- polar orthorhombic Hf0.5Zr0.5O2 whose cation sites are 3.12% Ga and 3.12% Sc, with 1.56% of the O sites vacant to compensate, cell and ions relaxed to zero stress, single Hf15Zr15GaScO63 SQS cell, single-domain state, 1 along the long axis, 3 along P measured from the fluorite phase: HSE06 hybrid DFT (remark: not checked against measurements) elastic stiffness constant C44 82 GPa, elastic stiffness constant C55 73 GPa, elastic stiffness constant C66 113 GPa
- polar o-phase ZrO2 (Pca2_1) doped with Sr on 3.12% of cation sites, with 1.56% of the O sites vacant for charge compensation and a further 3.12% vacant uncompensated, cell and ions relaxed to zero stress, single Zr31SrO61 SQS cell, single-domain state, 1 along the long axis, 3 along P measured from the fluorite phase: DFT (PBEsol) (remark: not checked against measurements) elastic stiffness constant C44 75 GPa, elastic stiffness constant C55 73 GPa, elastic stiffness constant C66 102 GPa
- gadolinium-doped HfO2 in the polar Pca2_1 phase, Gd on 12.5% of cation sites with compensating V_O on 3.12% of O sites, ε_biax = 0%, (111) film, one Hf28Gd4O62 SQS, monodomain, axes: 1 long, 3 along P (P = 0 in fluorite): DFT-LDA (remark: not checked against measurements) elastic stiffness constant C44 76 GPa, elastic stiffness constant C55 65 GPa, elastic stiffness constant C66 104 GPa
- polar orthorhombic (Pca21) Hf0.5Zr0.5O2 with C on 3.12% of the anion sites and compensating vacancies on 3.12% of the O sites, cell and ions relaxed to zero stress, single Hf16Zr16C2O60 SQS cell, single-domain state, 1 along the long axis, 3 along P measured from the fluorite phase: HSE06 hybrid DFT (remark: not checked against measurements) elastic stiffness constant C44 79 GPa, elastic stiffness constant C55 74 GPa, elastic stiffness constant C66 107 GPa
- polar orthorhombic (Pca21) HfO2 with Y on 6.25% of the cation sites and W on 3.12% of the cation sites, stress-free, one quasi-random Hf29Y2WO64 cell, single domain, axis 1 the long one and 3 along the polarization as counted from fluorite: r2SCAN meta-GGA (remark: not checked against measurements) elastic stiffness constant C44 93 GPa, elastic stiffness constant C55 87 GPa, elastic stiffness constant C66 128 GPa
- aluminum-doped ZrO2 in the polar Pca2_1 phase, Al on 12.5% of cation sites with compensating V_O on 3.12% of O sites, ε_biax = +2%, (001) film, one Zr28Al4O62 SQS, monodomain, axes: 1 long, 3 along P (P = 0 in fluorite): r²SCAN+rVV10 (remark: not checked against measurements; the polar phase is strongly distorted; a more distorted form of the stress-free polar phase is lower) elastic stiffness constant C44 68 GPa, elastic stiffness constant C55 19 GPa, elastic stiffness constant C66 49 GPa
- Pca2₁ ZrO2 with Mg on 6.25% and Ta on 12.5% of the cation sites, cell and ions relaxed to zero stress, single Zr26Ta4Mg2O64 SQS cell, single-domain state, 1 along the long axis, 3 along P measured from the fluorite phase: r2SCAN meta-GGA (remark: not checked against measurements) elastic stiffness constant C44 80 GPa, elastic stiffness constant C55 73 GPa, elastic stiffness constant C66 111 GPa
- Hf0.5Zr0.5O2:(Gd,F) in the polar Pca2₁ phase, 12.5% cation-site Gd and 6.25% anion-site F, cell and ions relaxed to zero stress, single Hf14Zr14Gd4O60F4 SQS cell, single-domain state, 1 along the long axis, 3 along P measured from the fluorite phase: DFT-LDA (remark: not checked against measurements) elastic stiffness constant C44 84 GPa, elastic stiffness constant C55 86 GPa, elastic stiffness constant C66 119 GPa
- Hf0.5Zr0.5O2:(La,Cl) in the polar Pca2₁ phase, 6.25% cation-site La and 3.12% anion-site Cl, cell and ions relaxed to zero stress, single Hf15Zr15La2O62Cl2 SQS cell, single-domain state, 1 along the long axis, 3 along P measured from the fluorite phase: r²SCAN+rVV10 (remark: not checked against measurements) elastic stiffness constant C44 78 GPa, elastic stiffness constant C55 87 GPa, elastic stiffness constant C66 119 GPa
- polar orthorhombic (Pca21) HfO2 with C on 1.56% of the anion sites and compensating vacancies on 1.56% of the O sites, zero stress, Hf32CO62 supercell, single domain, axis 1 ∥ long axis, axis 3 ∥ P (fluorite reference): DFT (PBEsol) (remark: not checked against measurements) elastic stiffness constant C44 84 GPa, elastic stiffness constant C55 82 GPa, elastic stiffness constant C66 116 GPa
- Pca2₁ Hf0.5Zr0.5O2 with Sc on 9.38% and P on 9.38% of the cation sites, cell and ions relaxed to zero stress, single Hf13Zr13Sc3P3O64 SQS cell, single-domain state, 1 along the long axis, 3 along P measured from the fluorite phase: DFT (PBEsol) (remark: not checked against measurements) elastic stiffness constant C44 65 GPa, elastic stiffness constant C55 48 GPa, elastic stiffness constant C66 74 GPa
- praseodymium-doped ZrO2 in the polar Pca2_1 phase, Pr on 12.5% of cation sites with compensating V_O on 3.12% of O sites, cell and ions relaxed to zero stress, single Zr28Pr4O62 SQS cell, single-domain state, 1 along the long axis, 3 along P measured from the fluorite phase: r²SCAN+rVV10 (remark: not checked against measurements; the polar phase is strongly distorted) elastic stiffness constant C44 68 GPa, elastic stiffness constant C55 60 GPa, elastic stiffness constant C66 77 GPa
- Hf0.5Zr0.5O2:(Al,Cl) in the polar Pca2₁ phase, 6.25% cation-site Al and 3.12% anion-site Cl, cell and ions relaxed to zero stress, single Hf15Zr15Al2O62Cl2 SQS cell, single-domain state, 1 along the long axis, 3 along P measured from the fluorite phase: r2SCAN meta-GGA (remark: not checked against measurements) elastic stiffness constant C44 84 GPa, elastic stiffness constant C55 55 GPa, elastic stiffness constant C66 101 GPa
- holmium-doped HfO2 in the polar Pca2_1 phase, Ho on 18.8% of cation sites with compensating V_O on 4.69% of O sites, cell and ions relaxed to zero stress, single Hf26Ho6O61 SQS cell, single-domain state, 1 along the long axis, 3 along P measured from the fluorite phase: r2SCAN meta-GGA (remark: not checked against measurements; the polar phase is strongly distorted) elastic stiffness constant C44 75 GPa, elastic stiffness constant C55 60 GPa, elastic stiffness constant C66 82 GPa
- Pca2₁ ZrO2 with Sc on 6.25% and W on 3.12% of the cation sites, cell and ions relaxed to zero stress, single Zr29Sc2WO64 SQS cell, single-domain state, 1 along the long axis, 3 along P measured from the fluorite phase: DFT (PBEsol) (remark: not checked against measurements) elastic stiffness constant C44 80 GPa, elastic stiffness constant C55 80 GPa, elastic stiffness constant C66 116 GPa
- Pca2₁ HfO2 with Sc on 12.5% and W on 6.25% of the cation sites, cell and ions relaxed to zero stress, single Hf26Sc4W2O64 SQS cell, single-domain state, 1 along the long axis, 3 along P measured from the fluorite phase: DFT-LDA (remark: not checked against measurements) elastic stiffness constant C44 91 GPa, elastic stiffness constant C55 92 GPa, elastic stiffness constant C66 131 GPa
- polar orthorhombic (Pca21) Hf0.5Zr0.5O2 with Sc on 3.12% of the cation sites and H on 1.56% of the anion sites, stress-free, one quasi-random Zr16Hf15ScO63H cell, single domain, axis 1 the long one and 3 along the polarization as counted from fluorite: DFT-LDA (remark: not checked against measurements) elastic stiffness constant C44 89 GPa, elastic stiffness constant C55 96 GPa, elastic stiffness constant C66 133 GPa
- polar orthorhombic (Pca21) HfO2 with Mg on 3.12% of the cation sites, compensating vacancies on 1.56% of the O sites and uncompensated vacancies on 1.56% of the O sites, stress-free, one quasi-random Hf31MgO62 cell, single domain, axis 1 the long one and 3 along the polarization as counted from fluorite: DFT-LDA (remark: not checked against measurements) elastic stiffness constant C44 88 GPa, elastic stiffness constant C55 92 GPa, elastic stiffness constant C66 129 GPa
- Pca2₁ HfO2 with La on 6.25% and W on 3.12% of the cation sites, cell and ions relaxed to zero stress, single Hf29La2WO64 SQS cell, single-domain state, 1 along the long axis, 3 along P measured from the fluorite phase: r²SCAN+rVV10 (remark: not checked against measurements) elastic stiffness constant C44 92 GPa, elastic stiffness constant C55 87 GPa, elastic stiffness constant C66 125 GPa